First-principles data

BaCuCoF6 (C2, no. 5)
functional: PET-OMat-S (machine-learned potential)
shear modulus (Hill average): 16.92 GPa
Young's modulus (Hill average): 45.83 GPa
Poisson's ratio (Hill average): 0.354
longitudinal speed of sound in a polycrystal: 4.195 km/s
transverse speed of sound in a polycrystal: 1.991 km/s
elastic Debye temperature: 263.8 K

TiNb3 (P4/mmm)
functional: r²SCAN
lattice constant a: 4.648 Å
lattice constant c: 3.281 Å

CaRh3GaGe (P-6m2, no. 187), copper at the gallium position, 1 of 6 replaced
functional: HSEsol
density of states within about 0.4 eV of the Fermi level: 0.345 states/eV per atom

MgTiIrGa (F-43m)
functional: r²SCAN
volume: 14.9 Å³/atom

Nb5Ru3 (P4/mmm, no. 123), neutral ruthenium-site vacancy (site 1 of 2), 32-atom supercell, Ru-rich conditions
functional: SevenNet-0 (machine-learned potential)
defect formation energy: 1.81 eV

RbAg3Te2 (110) (C2/m, no. 12), t_film = 13.0 Å
functional: r²SCAN
calculated band gap: 1.16 eV

YWO4 (C2/c, no. 15)
functional: r²SCAN
lattice constant a: 6.763 Å
lattice constant b: 10.99 Å
lattice constant c: 5.035 Å
density: 7.708 g/cm³
mean distance to the nearest neighbour: 1.962 Å
β of the conventional cell: 129.2 °

Hf4C2SbAs (P-6m2, no. 187), zirconium at the hafnium position (site 1 of 2), 1 of 16 replaced
functional: PBEsol
density of states within about 0.4 eV of the Fermi level: 0.418 states/eV per atom